Calculated properties

Crystal & System & Theory & Remark & A_iso(⁶⁹Ga) [MHz] & Principal value of A(⁶⁹Ga) with the smallest magnitude [MHz] & Intermediate-magnitude ⁶⁹Ga A-tensor principal component [MHz] & Largest-magnitude principal value of the ⁶⁹Ga hyperfine tensor [MHz] \\
\hline
amorphous Ga-Zn oxide (Ga:Zn = 5:1) & Ga atom (neighbours O at 1.90, 1.95, 1.96, 2.00, 2.02 and 2.05 Å; nearest metal Ga at 2.78 Å; 4.7 Å from the defect) at an O vacancy holding one H (charge 0; as H on metal; the missing O was bonded to 3 Ga; nearest metals Ga at 1.6 Å, Ga at 1.8 Å, Ga at 2.3 Å, Ga at 3.4 Å and Ga at 3.5 Å) & HSE06 on r²SCAN geometries & not checked against measurements; a learned potential made the glass; this method's Ga and In couplings were 30 to 70% too small in two measured radicals; the isotropic part lacks core polarization; this form is never the stable one in HSE06 & 62.4 & 59.6 & 59.7 & 67.9 \\
glassy Ga2O3 & Ga atom (neighbours O at 1.85, 1.85, 1.92, 1.93 and 2.14 Å; nearest metal Ga at 2.93 Å; 4.98 Å from the defect) at an O vacancy holding one H (charge 0; as H on metal; the missing O was bonded to 3 Ga; nearest metals Ga at 1.7 Å, Ga at 1.8 Å, Ga at 1.9 Å, Ga at 3.3 Å and Ga at 3.3 Å) & HSE06 on r²SCAN geometries & not checked against measurements; a learned potential made the glass; this method's Ga and In couplings were 30 to 70% too small in two measured radicals; the isotropic part lacks core polarization; this form is never the stable one in HSE06 & 56.4 & 54.6 & 54.8 & 59.8 \\
underdense amorphous InGaZnO4 of density 5.24 g/cm³ & Ga atom (neighbours O at 1.87, 1.90, 1.90, 1.94 and 1.98 Å; nearest metal Ga at 2.69 Å; 4.98 Å from the defect) at an O vacancy holding one H (charge 0; as H on metal; the missing O was bonded to 1 In, 1 Ga and 1 Zn; nearest metals Ga at 1.9 Å, Zn at 2.3 Å, In at 2.3 Å, Zn at 2.7 Å and In at 3.2 Å) & r2SCAN & not checked against measurements; a learned potential made the glass; it may ionize in a larger cell; this method's Ga and In couplings were 30 to 70% too small in two measured radicals; the isotropic part lacks core polarization; this form is never the stable one in HSE06 & 77.7 & 74.7 & 75.2 & 83.3 \\
non-crystalline Ga-Zn oxide of metal composition Ga:Zn = 1:1 & Ga atom (neighbours O at 1.79, 1.83 and 1.86 Å; nearest metal Zn at 2.78 Å; 1.91 Å from the defect) with the most spin in its sphere at an O vacancy (charge +1; the missing O was bonded to 1 Ga and 2 Zn; nearest metals Zn at 1.7 Å, Ga at 1.9 Å, Zn at 2.1 Å, Ga at 3.1 Å and Ga at 3.4 Å) & r2SCAN & not checked against measurements; a learned potential made the glass; this method's Ga and In couplings were 30 to 70% too small in two measured radicals; the isotropic part lacks core polarization; this form is never the stable one in HSE06 & 1062 & 996 & 997 & 1192 \\
amorphous indium gallium zinc oxide with an atomic ratio of In:Ga:Zn = 1:2:1 & Ga atom (neighbours O at 1.83, 1.83, 1.84 and 1.86 Å; nearest metal Zn at 3.09 Å; 4.48 Å from the defect) at an O vacancy (charge +1; the missing O was bonded to 3 Ga; nearest metals Ga at 1.8 Å, Ga at 1.8 Å, Ga at 2.4 Å, Ga at 3.3 Å and Zn at 3.4 Å) & HSE06 on r²SCAN geometries & not checked against measurements; a learned potential made the glass; this method's Ga and In couplings were 30 to 70% too small in two measured radicals; the isotropic part lacks core polarization; this form is never the stable one in HSE06 & 19.7 & 18.4 & 18.5 & 22.2 \\
amorphous indium gallium zinc oxide with an atomic ratio of In:Ga:Zn = 1:3:6 & Ga atom (neighbours O at 1.83, 1.83, 1.86 and 1.89 Å; nearest metal Zn at 2.74 Å; 4.77 Å from the defect) at an O vacancy (charge +1; the missing O was bonded to 2 Ga and 1 Zn; nearest metals Ga at 1.7 Å, Zn at 2.6 Å, Zn at 3.1 Å, Ga at 3.2 Å and Zn at 3.5 Å) & HSE06 on r²SCAN geometries & not checked against measurements; a learned potential made the glass; this method's Ga and In couplings were 30 to 70% too small in two measured radicals; the isotropic part lacks core polarization; this form is never the stable one in HSE06 & 79.7 & 77.0 & 77.1 & 84.9 \\